Calculated properties

Calculations on Cs4Np3O17Si4 (space group C2/m) with r²SCAN+U yield a saturation magnetisation μ_0M_s of 0.070 T. With r²SCAN+rVV10, we obtain for Br8KNaNp2 (space group P-1) a saturation magnetisation μ_0M_s of 0.22 T. Calculations on In2Te3U (space group C2/m) with r²SCAN+rVV10 yield a saturation magnetisation μ_0M_s of 0.13 T and a spin polarization of the density of states at the Fermi level of 13 %. Calculations on K3O6Rh2 (space group R-3) with r2SCAN yield a saturation magnetisation μ_0M_s of 0.20 T and a spin polarization of the density of states at the Fermi level of -98 %. With r2SCAN, we obtain for CoFe3Zr2 (space group P63/mmc) a saturation magnetisation μ_0M_s of 0.95 T and a spin polarization of the density of states at the Fermi level of -5 %. Calculations on FeMn2Pt8 (space group C2/m) with r2SCAN yield a saturation magnetisation μ_0M_s of 0.32 T and a spin polarization of the density of states at the Fermi level of -23 %. Calculations on AlCr2MnSe6 (space group R3) with r2SCAN yield a saturation magnetisation μ_0M_s of 0.57 T and a spin polarization of the density of states at the Fermi level of 100 %. With r²SCAN+rVV10, we obtain for C32H28Cl2CuN4 (space group P-1) a saturation magnetisation μ_0M_s of 0.018 T. With r2SCAN, we obtain for CoIr2Al4 (space group R-3m) a saturation magnetisation μ_0M_s of 0.11 T and a spin polarization of the density of states at the Fermi level of -42 %. With r2SCAN, we obtain for CFeLaN (space group P4/nmm) a saturation magnetisation μ_0M_s of 0.44 T and a spin polarization of the density of states at the Fermi level of 60 %. Calculations on V4CrCo (space group P4/mmm) with r2SCAN yield a saturation magnetisation μ_0M_s of 0.11 T and a spin polarization of the density of states at the Fermi level of 17 %. Calculations on Al2La5Se2 (space group Cmce) with r²SCAN+rVV10 yield a saturation magnetisation μ_0M_s of 0.037 T and a spin polarization of the density of states at the Fermi level of -7 %.